Q: What does HSE06+SOC give for hole transport in AgRhF4 [No. 14]?
A: The Seebeck coefficient at 300 K (doping 1e+18 per cm³) is 629 μV/K, the Seebeck coefficient at 300 K (doping 1e+19 per cm³) is 432 μV/K, the Seebeck coefficient at 300 K (doping 1e+20 per cm³) is 240 μV/K and the Seebeck coefficient at 300 K (doping 1e+21 per cm³) is 87 μV/K.

Q: What does HSE06+SOC give for electrons in the conduction band of ordered Mg0.5Zn0.5Se [No. 33]?
A: The highest power factor over relaxation time (300 K) is 1.7 ×10¹⁰ W/(m K² s), the highest power factor over relaxation time (600 K) is 4.7 ×10¹⁰ W/(m K² s) and the highest power factor over relaxation time (900 K) is 8.4 ×10¹⁰ W/(m K² s).

Task: estimate the PBEsol+SOC result for BaCuIn2Sn [No. 107].
Answer: superconducting temperature at other mu star (0.10) 0.45 K and superconducting temperature at other mu star (0.16) 0.00 K

Task: estimate the hybrid DFT (HSE06) result for electrons in the conduction band of DyBi2O4I [No. 123].
Answer: Seebeck coefficient at 900 K (doping 1e+18 per cm³) -461 μV/K, Seebeck coefficient at 900 K (doping 1e+19 per cm³) -267 μV/K and Seebeck coefficient at 900 K (doping 1e+20 per cm³) -104 μV/K